Computed values

Within r²SCAN, Ag3CuNi2Sn2 (space group Pm) is found to have an average DOS within approximately ±0.2 eV of the Fermi level of 0.407 states/eV per atom.
Within LDA, WSbBr (space group P-6m2) is found to have an average DOS within approximately ±0.2 eV of the Fermi level of 0.804 states/eV per atom.
rock-salt HfN (space group Fm-3m) was studied in LDA, where its average DOS within approximately ±0.2 eV of the Fermi level equals 0.288 states/eV per atom, its Fermi velocity averaged over the Fermi surface equals 11.45 10⁵ m/s, its modulus of rigidity (Hill average) equals 176.2 GPa, its polycrystalline Young's modulus (Hill) equals 443.6 GPa, its elastic constant C11 equals 684.7 GPa and its elastic constant C12 equals 116.9 GPa. In experiments on it, the shear modulus is 202 GPa (cubic), the Young's modulus is 498 GPa (rock salt, orientation average from single-crystal elastic constants), the C11 is 679 GPa (rock salt) and the C12 is 119 GPa (rock salt).
ordered Hf0.5Zr0.5Si2 (space group F222) was studied in PBEsol, where its average DOS within approximately ±0.2 eV of the Fermi level equals 0.319 states/eV per atom.